DFT results

| compound | symmetry | case | method | result |
|---|---|---|---|---|
| Co4NiCu3 | R-3m | - | TM | net moment 0.9 μB/atom |
| cubic antiperovskite Ba<sub>3</sub>SnO | - | -1.5% uniaxial strain along [001] | GGA-PBEsol | lowest optical phonon at the zone centre (negative if imaginary) 37.11 cm⁻¹ |